First-principles data

We ran HSE06 on r²SCAN geometries on an H atom (of a hydroxyl; nearest O at 0.973 and 2.11 Å; its O has Ga at 1.89 Å (which has 4 O), Ga at 1.92 Å (4 O)) at interstitial H (charge +1; as a hydroxyl; nearest metals Ga at 2.4 Å, Ga at 2.5 Å, Ga at 2.7 Å, Ga at 3.0 Å and Ga at 3.5 Å) in amorphous Ga2O3 (remark: such values missed their lab check, which had only other elements; a learned potential made the glass; includes a lasting rearrangement of the glass) and found that its ²H QCC (C_Q) is 0.272 MHz and its EFG asymmetry parameter η is 0.08.
When an H atom (neighbours In at 1.93 Å (which has 5 O), In at 2.02 Å (4 O); nearest O at 2.63 and 2.63 Å) at an O vacancy holding two H (charge +2; as one H on metal and a hydroxyl; the missing O was bonded to 2 In and 2 Zn; nearest metals In at 2.1 Å, In at 2.1 Å, Zn at 2.2 Å, Zn at 2.5 Å and Ga at 3.4 Å) in amorphous phase of InGaZnO₄ (3 K/ps quench) is calculated with HSE06 on r²SCAN geometries (remark: such values missed their lab check, which had only other elements; a learned potential made the glass; the sign means little, as η is near 1), the ²H QCC (C_Q) is 0.029 MHz and the EFG asymmetry parameter η is 0.93.
We ran LAK on r²SCAN geometries on an H atom (of a hydroxyl; nearest O at 0.977 and 1.74 Å; its O has Ga at 1.93 Å (which has 5 O), In at 2.14 Å (6 O)) at interstitial H (charge -1; as a hydroxyl; nearest metals In at 2.6 Å, Ga at 2.6 Å, In at 2.7 Å, Ga at 2.8 Å and In at 2.8 Å) in amorphous In-Ga-Zn oxide (In:Ga:Zn = 2:3:1) (remark: such values missed their lab check, which had only other elements; a learned potential made the glass; metals trap two of the electrons, and in HSE06 such forms are almost never as stable as charge +1; includes a lasting rearrangement of the glass) and found that its ²H QCC (C_Q) is 0.244 MHz and its EFG asymmetry parameter η is 0.04.
When an H atom (neighbours Ga at 1.62 Å (which has 3 O), Zn at 1.97 Å (3 O); nearest O at 2.73 and 2.78 Å) at an O vacancy holding two H (charge 0; as two H on metals; the missing O was bonded to 1 Ga and 3 Zn; nearest metals Ga at 1.8 Å, Zn at 2.1 Å, Zn at 2.2 Å, Zn at 3.1 Å and Zn at 3.2 Å) in amorphous Ga-Zn-O with Ga:Zn = 1:2 is calculated with HSE06 on r²SCAN geometries (remark: such values missed their lab check, which had only other elements; a learned potential made the glass; includes a lasting rearrangement of the glass), the ²H QCC (C_Q) is 0.070 MHz and the EFG asymmetry parameter η is 0.19.
We ran r2SCAN on an H atom (of a hydroxyl; nearest O at 0.999 and 1.70 Å; its O has Ga at 1.87 Å (which has 4 O), In at 2.19 Å (5 O)) at interstitial H (charge +1; as a hydroxyl; nearest metals Ga at 2.4 Å, In at 2.6 Å, Ga at 2.7 Å, Ga at 2.9 Å and Ga at 3.0 Å) in amorphous In-Ga-O with In:Ga = 1:5 (remark: such values missed their lab check, which had only other elements; a learned potential made the glass) and found that its ²H QCC (C_Q) is 0.195 MHz and its EFG asymmetry parameter η is 0.15.
We ran HSE06 on r²SCAN geometries on an H atom (neighbours In at 1.91 Å (which has 5 O), In at 1.98 Å (5 O); nearest O at 2.52 and 2.63 Å) at an O vacancy holding one H (charge -1; as H on metal; the missing O was bonded to 3 In; nearest metals In at 1.8 Å, In at 2.1 Å, In at 2.4 Å, In at 3.4 Å and In at 3.6 Å) in amorphous In-Zn-O with In:Zn = 5:1 (remark: such values missed their lab check, which had only other elements; a learned potential made the glass; it may ionize in a larger cell; metals trap two of the electrons, and in HSE06 such forms are almost never as stable as charge +1) and found that its ²H QCC (C_Q) is 0.057 MHz and its EFG asymmetry parameter η is 0.06.
We ran HSE06 on r²SCAN geometries on an H atom (of a hydroxyl; nearest O at 0.972 and 2.32 Å; its O has In at 2.21 Å (which has 6 O), In at 2.23 Å (6 O), In at 2.29 Å (6 O)) at interstitial H (charge +1; as a hydroxyl; nearest metals In at 2.6 Å, In at 2.6 Å, In at 2.6 Å, Ga at 2.7 Å and In at 2.8 Å) in In-Ga-Zn oxide (amorphous, 3:1:1 metal atomic ratio) (remark: such values missed their lab check, which had only other elements; a learned potential made the glass; includes a lasting rearrangement of the glass) and found that its ²H QCC (C_Q) is 0.282 MHz and its EFG asymmetry parameter η is 0.04.
When an H atom (neighbours Ga at 1.53 Å (which has 3 O), Ga at 1.89 Å (4 O); nearest O at 2.31 and 2.39 Å) at interstitial H (charge -1; as H on metal; nearest metals Ga at 1.5 Å, Ga at 1.9 Å, Ga at 2.8 Å, In at 3.0 Å and Ga at 3.1 Å) in amorphous In-Ga-O with In:Ga = 1:2 is calculated with HSE06 on r²SCAN geometries (remark: such values missed their lab check, which had only other elements; a learned potential made the glass; usually not the lowest form at this charge), the ²H QCC (C_Q) is 0.096 MHz and the EFG asymmetry parameter η is 0.23.